Formula  Symmetry  System  Functional  Theoretical VBM–CBM gap [eV]
Sc₄GeS₃  -  film with its surfaces parallel to the (100) planes, about 8 Å thick, with Y for the outermost Sc  HSE12  0.0
LaGaAl₂O₆ (lanthanum gallium aluminum oxide)  P1̄  -  HSE06  5.2
LaPtAlSi₂ (lanthanum platinum aluminum silicide)  I4mm  (100) surface, 13.0 Å film  rev-vdW-DF2  0.0
YPt2Pd3  R-3m  (0001) surface, 21.1 Å film  r2SCAN  0.0